First-principles data

HSE gives KInO2 in P63/mmc (+2% biaxial strain in the (11-20) plane) a calculated smallest direct gap of 3.579 eV, an energy relative to the unstrained cell of 6.665 meV/atom and a mean in-plane stress, positive in tension of 3.578 GPa.

GW (G₀W₀@r2SCAN) predicts that cubic TiIrCdAl in No. 216 has a calculated smallest direct gap of 1.188 eV.